Relaxed structures from a DFT study of C on As's site at the Al core of the 30° Shockley partial in AlAs (F-43m)

They can include metastable forms and reference structures, such as a clean host or a free molecule. Learned potentials proposed many of the starting structures, and made any amorphous part.

The defect in the dipole's cell (Al288As287C, net moment 1 μB), relaxed in r2SCAN:
576
Lattice="21.4726 -19.6914 0.9582 20.3661 19.6914 -0.876 0 0 16.0645" pbc="T T T"
As 12.513 9.422 -0.376
Al 14.851 10.233 -0.255
Al 28.802 10.173 -0.274
As 17.224 6.144 -0.205
As 24.234 6.135 -0.158
Al 26.567 6.94 -0.19
Al 19.553 6.952 -0.172
As 19.52 9.41 -0.188
As 26.48 9.393 -0.226
Al 21.844 10.219 -0.181
As 14.876 12.699 -0.231
Al 17.213 13.511 -0.157
Al 24.157 13.49 -0.177
As 21.955 2.859 -0.089
Al 17.289 3.688 -0.137
Al 24.268 3.68 -0.111
As 21.839 12.679 -0.149
As 17.274 15.973 -0.07
As 24.173 15.951 -0.103
Al 15.239 0.415 0.04
Al 22.075 0.404 0.035
Al 19.611 16.805 -0.045
As 12.994 -0.464 0.127
Al 26.91 -2.859 0.227
Al 13.015 -2.931 0.283
As 29.338 -6.948 0.385
As 31.682 -3.588 0.375
Al 10.746 -6.322 0.47
Al 31.666 -6.08 0.477
As 10.779 -3.907 0.472
As 8.415 -7.061 0.606
Al 6.107 -2.912 0.709
Al 34.034 -2.819 0.816
As 6.15 -0.436 0.849
Al 3.911 0.439 0.955
As 41.275 -0.422 1.061
Al 38.978 0.42 1.121
As 34.224 -0.355 1.201
As 4.234 2.884 1.205
Al 6.595 3.684 1.272
As 6.65 6.147 1.374
Al 34.545 3.803 1.467
As 34.492 6.233 1.593
Al 8.997 6.936 1.554
Al 11.345 10.267 1.61
As 11.44 2.819 1.665
As 32.221 3.136 1.73
As 13.709 6.141 1.709
As 29.963 9.356 1.715
As 9.598 -0.619 1.756
Al 13.765 3.681 1.785
As 20.719 6.135 1.844
As 27.762 6.161 1.813
Al 23.042 6.945 1.836
Al 16.043 6.957 1.79
As 16.024 9.418 1.766
As 23.001 9.403 1.823
Al 18.356 10.229 1.819
Al 25.322 10.207 1.79
As 25.305 12.667 1.813
As 18.46 2.862 1.893
As 25.428 2.865 1.901
Al 20.78 3.678 1.905
Al 27.724 3.713 1.85
As 18.367 12.69 1.853
Al 20.693 13.506 1.87
Al 23.063 16.799 1.933
As 23.265 -0.418 2.045
As 30.124 -0.397 2
Al 25.569 0.416 2.014
Al 30.154 6.881 2.015
As 20.742 15.968 1.955
As 16.306 -0.417 2.103
Al 11.786 0.402 2.054
Al 18.61 0.409 2.057
Al 32.24 0.756 2.128
As 18.757 -16.811 2.202
Al 21.073 -15.983 2.166
As 21.132 -13.523 2.247
As 21.081 -3.692 2.183
Al 16.436 -2.876 2.212
Al 23.398 -2.872 2.187
Al 16.452 -12.69 2.335
Al 23.457 -12.706 2.255
As 16.514 -10.238 2.336
As 23.487 -10.244 2.283
Al 18.827 -9.426 2.289
Al 25.815 -9.427 2.327
As 18.816 -6.968 2.27
As 25.813 -6.963 2.299
Al 21.133 -6.15 2.253
As 14.139 -3.714 2.31
As 28.107 -3.673 2.277
Al 30.433 -2.83 2.327
Al 14.175 -6.177 2.354
Al 28.141 -6.138 2.369
Al 9.566 -3.023 2.397
As 30.494 -10.275 2.47
Al 11.879 -9.467 2.488
As 11.879 -7.014 2.5
As 32.838 -6.942 2.515
Al 7.25 -6.223 2.612
Al 35.181 -6.152 2.723
As 7.257 -3.767 2.666
Al 7.5 0.409 2.736
As 35.233 -3.683 2.807
Al 37.593 -2.884 2.903
As 2.84 -0.426 2.973
Al 0.549 0.42 3.029
As 37.808 -0.426 3.106
Al 35.53 0.43 3.183
As 7.818 2.822 3.265
As 35.664 2.89 3.435
Al 10.188 3.591 3.607
As 10.181 6.077 3.592
Al 33.008 6.874 3.572
As 12.513 9.42 3.642
Al 31.106 4.264 3.677
C 31.103 6.251 3.655
Al 12.512 6.941 3.695
Al 28.809 10.228 3.697
As 14.945 2.858 3.833
As 28.95 2.966 3.832
As 17.217 6.136 3.813
As 24.205 6.137 3.842
Al 19.548 6.949 3.846
Al 26.529 6.939 3.788
As 19.52 9.409 3.829
As 26.488 9.404 3.78
Al 14.848 10.239 3.762
Al 21.845 10.222 3.834
As 14.867 12.708 3.785
Al 24.171 13.502 3.837
As 21.949 2.857 3.923
Al 17.279 3.677 3.884
Al 24.256 3.682 3.898
As 21.85 12.685 3.867
Al 17.205 13.512 3.862
As 24.22 15.969 3.912
Al 22.094 0.403 4.039
Al 28.995 0.493 3.995
As 17.257 15.974 3.954
Al 19.592 16.803 3.974
As 19.795 -0.424 4.057
As 26.716 -0.387 4.057
Al 15.085 0.408 4.078
As 22.219 -16.81 4.168
Al 17.604 -15.98 4.225
Al 24.55 -15.984 4.179
As 17.6 -3.711 4.215
As 24.587 -3.682 4.217
Al 19.907 -2.882 4.182
As 12.748 -0.43 4.191
As 17.648 -13.52 4.299
As 24.619 -13.523 4.266
Al 19.965 -12.702 4.261
Al 26.954 -12.709 4.33
As 19.995 -10.241 4.291
As 26.991 -10.242 4.348
Al 22.316 -9.423 4.287
As 15.333 -7.014 4.343
As 22.308 -6.962 4.268
Al 17.64 -6.174 4.279
Al 24.633 -6.144 4.293
Al 12.957 -2.887 4.302
Al 26.91 -2.844 4.252
As 13.017 -10.349 4.444
Al 15.317 -9.484 4.353
As 29.34 -6.946 4.401
As 31.698 -3.597 4.393
Al 29.326 -9.425 4.453
Al 10.69 -6.155 4.489
Al 31.671 -6.09 4.493
As 10.646 -3.661 4.502
As 8.4 -7.006 4.608
Al 6.179 -2.91 4.721
Al 34.062 -2.845 4.813
As 6.436 -0.44 4.817
Al 4.095 0.409 4.942
As 41.205 -0.423 5.089
Al 32.215 0.756 5.06
As 34.347 -0.399 5.183
Al 38.912 0.423 5.156
As 4.265 2.868 5.212
Al 6.613 3.674 5.271
Al 30.164 6.882 5.319
As 6.659 6.14 5.378
Al 34.555 3.79 5.471
As 34.496 6.224 5.466
As 32.227 3.118 5.569
Al 9.002 6.935 5.564
As 29.965 9.353 5.648
Al 11.346 10.267 5.626
As 11.396 2.789 5.707
As 13.697 6.123 5.73
As 27.772 6.171 5.743
Al 13.741 3.655 5.811
Al 27.71 3.726 5.805
Al 16.035 6.948 5.806
Al 23.042 6.943 5.849
As 16.02 9.412 5.779
As 23 9.401 5.838
Al 18.353 10.225 5.834
Al 25.321 10.203 5.79
As 25.299 12.661 5.834
As 18.466 2.862 5.907
As 25.417 2.869 5.909
Al 20.784 3.678 5.921
As 20.719 6.134 5.86
As 18.368 12.687 5.865
Al 20.694 13.506 5.882
Al 23.068 16.804 5.935
As 30.244 -0.355 5.986
Al 18.624 0.408 6.04
Al 25.531 0.419 6.043
As 20.746 15.969 5.961
As 16.327 -0.423 6.055
As 23.237 -0.421 6.069
As 18.739 -16.811 6.22
Al 21.059 -15.982 6.184
As 21.076 -3.694 6.204
Al 16.436 -2.881 6.209
Al 23.392 -2.874 6.205
As 21.125 -13.522 6.261
Al 16.455 -12.688 6.294
Al 23.45 -12.7 6.272
As 23.486 -10.238 6.298
Al 18.826 -9.426 6.301
Al 25.816 -9.422 6.344
As 18.814 -6.968 6.289
As 25.818 -6.957 6.314
Al 14.18 -6.182 6.347
Al 21.13 -6.152 6.27
As 14.141 -3.721 6.285
As 28.123 -3.659 6.291
Al 30.452 -2.802 6.333
Al 11.658 0.387 6.274
As 16.513 -10.236 6.351
Al 11.88 -9.468 6.426
As 11.882 -7.018 6.441
Al 28.148 -6.129 6.385
As 30.495 -10.277 6.483
As 32.836 -6.943 6.534
Al 7.245 -6.234 6.639
Al 9.538 -3.019 6.634
Al 35.176 -6.144 6.745
As 7.235 -3.784 6.723
As 35.218 -3.673 6.842
Al 37.576 -2.872 6.928
As 2.866 -0.418 6.917
Al 0.567 0.42 6.996
Al 7.368 0.434 6.961
As 37.728 -0.41 7.148
As 9.541 -0.611 7.258
Al 35.427 0.461 7.273
As 7.779 2.857 7.303
As 35.641 2.907 7.461
Al 33.41 6.987 7.542
Al 10.165 3.609 7.637
As 10.172 6.089 7.611
As 31.091 6.228 7.557
Al 31.118 3.791 7.659
Al 12.509 6.945 7.713
As 12.513 9.421 7.658
Al 28.804 10.168 7.671
As 14.968 2.859 7.846
As 28.851 2.902 7.824
As 17.223 6.145 7.829
As 24.232 6.136 7.844
Al 26.566 6.939 7.758
As 19.519 9.41 7.846
As 26.482 9.392 7.787
Al 14.85 10.237 7.776
Al 21.844 10.219 7.849
As 14.873 12.704 7.797
As 21.953 2.859 7.942
Al 17.29 3.688 7.896
Al 24.265 3.682 7.915
Al 19.552 6.952 7.862
As 21.839 12.68 7.885
Al 17.211 13.514 7.874
Al 24.156 13.49 7.853
As 24.173 15.951 7.931
As 26.721 -0.409 8.043
Al 29.007 0.465 7.952
As 17.271 15.975 7.96
Al 19.607 16.807 7.985
As 19.763 -0.414 8.081
Al 15.24 0.415 8.072
Al 22.072 0.404 8.065
As 22.224 -16.811 8.174
Al 17.59 -15.978 8.243
Al 24.557 -15.986 8.182
As 17.59 -3.691 8.232
As 24.582 -3.691 8.229
Al 19.9 -2.871 8.198
As 12.995 -0.465 8.159
As 17.623 -13.518 8.293
As 24.621 -13.526 8.272
Al 19.949 -12.705 8.27
Al 26.958 -12.72 8.34
As 19.991 -10.245 8.304
Al 22.313 -9.428 8.303
As 22.306 -6.968 8.282
Al 17.646 -6.151 8.296
Al 24.629 -6.15 8.307
Al 13.015 -2.931 8.312
Al 26.903 -2.858 8.263
As 26.991 -10.251 8.361
As 13.04 -10.24 8.447
Al 15.348 -9.43 8.368
As 15.335 -6.97 8.361
As 29.338 -6.951 8.417
As 31.69 -3.596 8.41
Al 29.325 -9.43 8.468
Al 10.746 -6.322 8.493
Al 31.666 -6.084 8.509
As 10.779 -3.907 8.502
As 8.416 -7.065 8.607
Al 6.107 -2.912 8.743
Al 34.044 -2.812 8.854
As 6.149 -0.436 8.884
Al 3.91 0.439 8.988
As 41.258 -0.418 9.085
Al 38.955 0.419 9.143
As 34.197 -0.367 9.238
As 4.233 2.884 9.237
Al 6.594 3.684 9.305
As 6.648 6.146 9.407
Al 34.534 3.762 9.506
As 34.571 6.205 9.543
Al 8.995 6.935 9.587
Al 29.974 6.993 9.638
Al 11.344 10.267 9.643
As 11.441 2.818 9.698
As 32.228 3.027 9.658
As 13.71 6.142 9.743
As 29.948 9.438 9.697
As 9.598 -0.621 9.79
Al 13.765 3.681 9.818
As 27.678 6.142 9.795
Al 16.045 6.958 9.824
As 16.024 9.421 9.797
Al 25.327 10.204 9.807
As 25.309 12.662 9.842
As 18.464 2.865 9.927
As 25.426 2.86 9.93
Al 20.785 3.679 9.939
Al 27.73 3.687 9.862
As 20.73 6.136 9.873
Al 23.058 6.943 9.856
As 23.007 9.401 9.852
Al 18.356 10.23 9.851
As 18.366 12.692 9.885
Al 20.693 13.507 9.903
As 30.078 -0.427 9.967
Al 25.56 0.407 10.049
As 20.739 15.969 9.987
Al 23.062 16.799 9.965
As 16.31 -0.414 10.135
As 23.257 -0.421 10.077
Al 11.787 0.401 10.087
Al 18.614 0.411 10.09
As 18.745 -16.811 10.228
Al 21.063 -15.985 10.195
As 21.079 -3.692 10.214
Al 16.439 -2.872 10.243
Al 23.395 -2.875 10.218
As 21.12 -13.525 10.269
Al 16.511 -12.688 10.335
Al 23.448 -12.71 10.283
As 23.482 -10.249 10.314
Al 18.835 -9.422 10.317
As 18.819 -6.964 10.301
As 25.806 -6.972 10.33
Al 21.134 -6.15 10.283
As 14.141 -3.708 10.341
As 28.094 -3.69 10.308
Al 30.414 -2.83 10.345
Al 32.207 0.681 10.332
As 16.524 -10.234 10.362
Al 25.81 -9.434 10.358
Al 14.18 -6.169 10.382
Al 28.134 -6.149 10.401
Al 9.567 -3.026 10.428
As 30.492 -10.277 10.502
Al 11.9 -9.461 10.488
As 11.882 -7.009 10.527
As 32.837 -6.943 10.548
Al 7.258 -6.24 10.631
As 7.261 -3.781 10.695
Al 35.181 -6.154 10.756
As 35.237 -3.692 10.841
Al 7.5 0.408 10.77
Al 37.592 -2.881 10.936
As 2.833 -0.426 11.002
As 37.811 -0.426 11.137
Al 0.54 0.421 11.056
Al 35.513 0.386 11.229
As 7.817 2.821 11.298
As 35.658 2.863 11.469
Al 10.187 3.59 11.639
As 10.18 6.076 11.624
Al 33.423 6.996 11.576
Al 31.145 3.831 11.712
As 31.094 6.26 11.694
Al 12.511 6.942 11.728
As 12.512 9.42 11.675
Al 28.796 10.222 11.73
As 17.226 6.138 11.845
Al 26.527 6.951 11.817
As 26.483 9.407 11.812
Al 14.848 10.238 11.795
As 14.867 12.706 11.82
As 14.947 2.859 11.866
As 28.892 2.861 11.863
Al 17.282 3.679 11.916
Al 24.268 3.677 11.934
As 24.212 6.134 11.874
Al 19.56 6.949 11.878
As 19.525 9.409 11.86
Al 21.851 10.22 11.866
As 21.854 12.684 11.898
Al 17.204 13.513 11.895
Al 24.176 13.498 11.869
As 24.222 15.966 11.943
Al 28.993 0.39 12.015
As 21.957 2.859 11.957
As 17.256 15.974 11.987
Al 19.59 16.804 12.007
As 19.802 -0.417 12.092
As 26.693 -0.422 12.089
Al 15.087 0.409 12.11
Al 22.102 0.405 12.077
As 22.213 -16.809 12.198
Al 24.546 -15.985 12.21
As 17.609 -3.695 12.247
As 24.573 -3.698 12.248
Al 19.914 -2.873 12.215
As 12.749 -0.429 12.223
Al 17.594 -15.987 12.256
As 17.656 -13.525 12.331
As 24.611 -13.524 12.297
Al 19.97 -12.706 12.294
As 19.994 -10.244 12.323
Al 22.313 -9.428 12.32
As 22.302 -6.968 12.3
Al 17.66 -6.153 12.311
Al 24.626 -6.155 12.325
Al 12.958 -2.886 12.334
Al 26.893 -2.869 12.283
Al 26.949 -12.71 12.362
As 26.989 -10.244 12.38
Al 15.371 -9.431 12.385
As 15.353 -6.976 12.375
As 29.341 -6.948 12.432
As 31.703 -3.586 12.417
As 13.067 -10.253 12.474
Al 29.325 -9.425 12.485
Al 10.694 -6.159 12.521
Al 31.67 -6.077 12.521
As 10.647 -3.665 12.534
As 8.403 -7.013 12.639
Al 6.184 -2.921 12.753
As 6.434 -0.448 12.848
Al 34.081 -2.845 12.854
Al 32.279 0.681 12.929
Al 4.093 0.406 12.972
As 41.209 -0.422 13.121
Al 38.915 0.421 13.187
As 4.263 2.866 13.242
As 34.419 -0.435 13.274
Al 6.611 3.674 13.303
As 6.657 6.14 13.409
Al 34.564 3.769 13.502
As 34.581 6.211 13.57
Al 9 6.936 13.596
As 11.397 2.788 13.739
As 32.28 3.005 13.7
As 29.946 9.443 13.736
Al 11.344 10.27 13.658
Al 13.742 3.656 13.843
As 13.698 6.123 13.761
As 27.677 6.143 13.827
Al 16.037 6.947 13.837
Al 29.973 6.999 13.773
As 16.021 9.411 13.811
Al 25.325 10.201 13.837
As 18.469 2.865 13.94
As 25.425 2.859 13.949
Al 27.729 3.686 13.863
As 20.733 6.136 13.896
Al 23.06 6.942 13.893
As 23.005 9.399 13.873
Al 18.355 10.224 13.865
As 18.369 12.686 13.896
As 25.303 12.658 13.868
Al 20.696 13.505 13.913
As 30.284 -0.357 14.017
Al 20.789 3.679 13.955
As 20.747 15.968 13.992
Al 23.069 16.803 13.966
As 16.329 -0.42 14.089
As 23.247 -0.422 14.11
Al 18.627 0.411 14.074
Al 25.548 0.406 14.084
Al 21.057 -15.982 14.216
As 21.078 -3.692 14.238
Al 16.439 -2.877 14.243
Al 23.393 -2.876 14.239
As 18.737 -16.81 14.253
As 21.119 -13.522 14.302
Al 23.446 -12.701 14.307
As 23.484 -10.24 14.332
Al 18.838 -9.421 14.338
As 18.819 -6.963 14.324
As 25.816 -6.961 14.347
Al 21.135 -6.15 14.304
As 14.142 -3.716 14.319
As 28.121 -3.668 14.319
Al 11.657 0.387 14.306
Al 16.519 -12.685 14.359
As 16.526 -10.23 14.389
Al 25.814 -9.425 14.377
Al 14.184 -6.175 14.384
Al 28.146 -6.133 14.415
Al 30.444 -2.79 14.351
As 30.494 -10.276 14.515
Al 11.899 -9.464 14.489
As 11.884 -7.015 14.477
As 32.834 -6.939 14.565
Al 7.252 -6.25 14.683
Al 9.539 -3.022 14.667
Al 35.177 -6.152 14.784
As 7.238 -3.795 14.757
As 35.224 -3.686 14.884
As 2.868 -0.419 14.949
Al 37.579 -2.874 14.964
Al 0.57 0.421 15.029
Al 7.367 0.433 14.99
As 37.768 -0.414 15.199
As 9.54 -0.613 15.287
Al 35.479 0.464 15.299
As 7.779 2.856 15.334
As 35.658 2.912 15.502
As 10.172 6.089 15.642
Al 33.412 6.988 15.611
Al 10.165 3.609 15.669
Al 31.137 3.788 15.72
Al 12.508 6.945 15.743
As 31.099 6.227 15.811
As 14.968 2.859 15.878
As 28.869 2.899 15.887
Al 29.055 0.463 15.976
As 19.765 -0.414 16.115
As 26.758 -0.408 16.09
As 22.225 -16.811 16.206
Al 24.558 -15.987 16.213
Al 19.901 -2.87 16.232
Al 17.602 -15.974 16.284
As 24.622 -13.525 16.305
Al 19.955 -12.703 16.322
As 19.995 -10.243 16.343
Al 22.315 -9.426 16.339
As 22.309 -6.965 16.318
Al 17.646 -6.151 16.33
Al 24.632 -6.148 16.34
As 17.591 -3.69 16.266
As 24.587 -3.688 16.264
As 17.632 -13.515 16.373
Al 26.959 -12.719 16.372
As 26.992 -10.249 16.394
Al 15.349 -9.429 16.405
As 15.336 -6.969 16.396
As 13.041 -10.239 16.502
Al 29.326 -9.428 16.501
